Simulation summary

[rev-vdW-DF2] CHCCCHCC/Ru(10-11): shortest interfacial C–Ru bond, adsorbate C to surface Ru = 2.04 Å, longest C-C bond length in the adsorbate = 1.44 Å, carbon–hydrogen bond length in the adsorbate = 1.10 Å
[vdW-DF2] pyrrole adsorbed on bare RuAl(110), non-dissociative adsorption, θ = 1.00 nm⁻²: closest bonding distance of adsorbate C to surface Ru = 2.26 Å
[rev-vdW-DF2] CH2N adsorbed on Ru/Si-terminated CsCl-type RuSi(110): shortest interfacial C–Ru bond, adsorbate C to surface Ru = 2.22 Å, shortest interfacial N–Si bond, adsorbate N to surface Si = 1.78 Å, shortest interfacial N–Ru bond, adsorbate N to surface Ru = 2.10 Å, longest C–H bond in the adsorbed species = 1.10 Å, carbon–nitrogen bond length in the adsorbate = 1.37 Å